DFT results

Compound	Symmetry	System	Theory	Remark	Result
TlPbBr$_3$	#63	Cl-for-Br substitution (Cl$_{\mathrm{Br}}$) (2-fold site), sublattice concentration 1/18	HSE06	-	lattice constant a 4.422 Å; lattice constant b 14.56 Å; lattice constant c 11.20 Å; mean distance from the doped site to its 2 nearest neighbours 2.892 Å; change in volume per atom -0.477 %
Ga$_3$AsSb$_2$	#25	-	r2SCAN	-	lattice constant a 4.233 Å; lattice constant b 12.70 Å; lattice constant c 5.960 Å
Au$_4$Cu$_3$Ga	#69	-	r2SCAN	doubtful: the k-mesh, or the interpolation on it, may be too coarse	lattice constant a 6.039 Å; lattice constant b 5.997 Å; lattice constant c 13.23 Å
cadmium diarsenide	#98	Mn-for-Cd substitution (Mn$_{\mathrm{Cd}}$), sublattice concentration 1/16	r2SCAN	-	lattice constant a 8.039 Å; lattice constant c 4.693 Å; mean distance from the doped site to its 4 nearest neighbours 2.649 Å; change in volume per atom -0.640 %
CaNi$_4$O$_8$	#166	Si-for-Ni substitution (Si$_{\mathrm{Ni}}$) (site 2 of 2), sublattice concentration 1/8	PBEsol	-	lattice constant a 5.617 Å; lattice constant c 16.60 Å; mean distance from the doped site to its 6 nearest neighbours 1.799 Å; change in volume per atom -0.677 %
2H-niobium diselenide	-	Pt-for-Nb substitution (Pt$_{\mathrm{Nb}}$), sublattice concentration 1/8	rVV10	-	lattice constant a 3.483 Å; lattice constant c 13.00 Å; mean distance from the doped site to its 6 nearest neighbours 2.675 Å; change in volume per atom -1.171 %
Ca$_4$GaP	#123	-	r2SCAN	-	lattice constant a 5.040 Å; lattice constant c 7.031 Å
Sc$_2$Cu$_2$Zn	#127	-	r2SCAN	-	lattice constant a 7.037 Å; lattice constant c 3.406 Å
NbV$_2$	#194	-	r2SCAN	-	lattice constant a 5.093 Å; lattice constant c 8.052 Å; density 7.154 g/cm³; mean distance to the nearest neighbour 2.636 Å; shortest distance between two atoms 2.506 Å
BaCaSb	#129	-	r2SCAN	-	lattice constant a 4.995 Å; lattice constant c 8.959 Å
Zr$_3$CN	#160	Hf-for-Zr substitution (Hf$_{\mathrm{Zr}}$) (next to 3 N), sublattice concentration 1/21	r2SCAN	-	lattice constant a 3.311 Å; lattice constant c 23.84 Å; mean distance from the doped site to its 3 nearest neighbours 2.220 Å; change in volume per atom -0.231 %
V$_3$GaC	#63	-	r2SCAN	-	lattice constant a 2.971 Å; lattice constant b 10.17 Å; lattice constant c 7.938 Å; density 6.495 g/cm³; mean distance to the nearest neighbour 2.121 Å; shortest distance between two atoms 2.003 Å